We ran DFT-PBE on Ba-122 (As₂BaFe₂) ((001) plane strained biaxially by +3%, remaining dimensions unchanged) and found that its density of states within about 0.2 eV of the Fermi energy is 0.564 states/eV per atom.

When Al₄Co in I4/m, No. 87 (uniaxial strain ∥ [001]: +1.6%) is calculated with revTPSS, the density of states within about 0.2 eV of the Fermi energy is 0.461 states/eV per atom.

When CGe₃Si₃Sn in Cm, No. 8 (+1.5% biaxial strain parallel to (010)) is calculated with DFT-PBEsol, the density of states within about 0.2 eV of the Fermi energy is 0.193 states/eV per atom, the strain energy E_s is 4.133 meV atom⁻¹ and the direction-averaged in-plane stress σ_ip (positive for tension) is 2.294 GPa.

When a sheet of TiSe2 is calculated with RPBE, the density of states within about 0.2 eV of the Fermi energy is 0.236 states/eV per atom and the average in-plane Young's modulus of the sheet is 58.98 N/m.

We ran DFT (LDA) on V3RuCo2Si3 in Imm2 (+2.4% biaxial strain in the (001) plane) and found that its density of states within about 0.2 eV of the Fermi energy is 0.567 states/eV per atom.

We ran WC+SOC on Si₂Tc₂Th in I4/mmm, No. 139 (+0.8% biaxial strain parallel to (001)) and found that its density of states within about 0.2 eV of the Fermi energy is 0.834 states/eV per atom.

We ran r2SCAN+D4 on Ca2CdZnS4 in P4/mmm (remark: doubtful) and found that its density of states within about 0.2 eV of the Fermi energy is 0.022 states/eV per atom.

We ran DFT-PBEsol on L21 Co₂GeMo and found that its density of states within about 0.2 eV of the Fermi energy is 1.746 states/eV per atom, its Fermi-surface average of v_F is 1.600 10⁵ m/s, its spin polarization near the Fermi level is -30.08 %, its maximum site-projected spin moment is 0.865 Bohr magnetons, its directionally averaged bare plasma frequency is 4.100 eV and its ρ_0λ averaged over transport directions is 6.814 10⁻¹⁶ Ω m².

We ran DFT-PBE on PtNi3GeSi3 in Pm and found that its density of states within about 0.2 eV of the Fermi energy is 0.332 states/eV per atom.

When F₆GeHg in P4/mmm, No. 123 is calculated with DFT (LDA), the density of states within about 0.2 eV of the Fermi energy is 0.100 states/eV per atom.

When HfSi₄Ti₂Zr in Pm, No. 6 is calculated with DFT-PBE, the density of states within about 0.2 eV of the Fermi energy is 0.296 states/eV per atom.

When Hg₂LaMg in Fm-3m, No. 225 (uniaxial strain ∥ [110]: +2%) is calculated with DFT (r2SCAN), the density of states within about 0.2 eV of the Fermi energy is 0.441 states/eV per atom and the Fermi-surface average of v_F is 7.664 10⁵ m/s.